First-principles data

Crystal; Symmetry; Case; Functional; Remark; Result
AgHg2GaS4; I-42m; interstitial H; a hydrogen-like model (on r²SCAN's band mass); a hydrogen-like estimate; "donor CTL below the CB minimum 0.01 eV; ionization energy of the deepest defect level, measured from the nearer band edge 0.01 eV"
Sc3Ga5O12; Ia-3d; point defect Co_Ga; r²SCAN, against HSE06's band edges; -; "donor CTL below the CB minimum 3.75 eV; acceptor charge transition level referenced to the VBM 3.49 eV; ionization energy of the deepest defect level, measured from the nearer band edge 1.96 eV"